At the r2SCAN level, the Fe-Zn compound Fe5Zn3 (#166) shows a largest atomic magnetic moment of 2.91 μ_B, a saturation magnetisation μ_0M_s of 1.51 T, an abs(P(E_F)) of 12 % and an energy of the lowest non-ferromagnetic order relative to the ferromagnetic state of 70 meV per magnetic atom.
At the r2SCAN level, W2CuAl5 (P-4m2) shows a formation energy per atom of -0.20 eV per atom.